| Crystal | Space group | System | Functional | Calculated E_g [eV] |
|---|---|---|---|---|
| InGa3N3As | Cm | biaxially strained by +2% in the (010) plane | HSE06 hybrid DFT | 0.00 |